Computed values

Compound  Symmetry  Case  Method  Remark  Result
monoclinic HfO$_{2}$  #14  mercury substituting for hafnium (Hg$_{\mathrm{Hf}}$), spin state with total moment 1 μB for defect charge -3 and 0 μB for defect charge -4, metastable form of the defect at charge -4  r²SCAN  one charge is never the lowest (negative U); one vibration describes it poorly; from an extrapolated curve; such values missed their lab check  S$_{HR}$ in charge state -4, from the geometry of charge state -3 74
α-quartz SiO$_{2}$  #154  selenium substituting for oxygen (Se$_{\mathrm{O}}$), spin state with total moment 2 μB for defect charge +2 and 1 μB for defect charge +1, metastable form of the defect at charge +2  HSE06  one vibration describes it poorly; from an extrapolated curve; such values missed their lab check  S$_{HR}$ in charge state +2, from the geometry of charge state +1 38
β-Si$_{3}$N$_{4}$  #176  sulfur substituting for nitrogen (S$_{\mathrm{N}}$), at the N site with 3 Si neighbors (average distance 1.73 Å), spin moment 0 μB in the +1 charge state and 1 μB in the 0 charge state  HSE06  one charge is never the lowest (negative U); one vibration describes it poorly; from an extrapolated curve; such values missed their lab check  S$_{HR}$ in charge state 0, from the geometry of charge state +1 56
ZnGaInO$_{4}$  #10  phosphorus substituting for oxygen (P$_{\mathrm{O}}$), ordered cation arrangement, O site bonded to 3 In and 1 Zn at 2.12 Å on average, net magnetization 1 μB (q = +4), 0 μB (q = +3)  HSE06  it has rearranged away from the named sites; one charge is never the lowest (negative U); an unsure charge correction; one vibration describes it poorly; from an extrapolated curve; such values missed their lab check  S$_{HR}$ in charge state +3, from the geometry of charge state +4 42
monoclinic ZrO2  P21/c  vacancy of Zr, net spin 0 μB at charge -2 and 1 μB at charge -3, in a metastable form at charge -3  r²SCAN  one charge is never the lowest (negative U); one vibration describes it poorly; from an extrapolated curve; such values missed their lab check  S$_{HR}$ in charge state -2, from the geometry of charge state -3 36; S$_{HR}$ in charge state -3, from the geometry of charge state -2 110
Si  -  chlorine–sulfur defect pair (Cl$_{\mathrm{i}}$–S$_{\mathrm{Si}}$), M$_{tot}$ = 0 μ_B at q = +1, M$_{tot}$ = 1 μ_B at q = 0  DD-r2SCAN  it has rearranged away from the named sites; one vibration describes it poorly; from an extrapolated curve; such values missed their lab check  S$_{HR}$ in charge state 0, from the geometry of charge state +1 23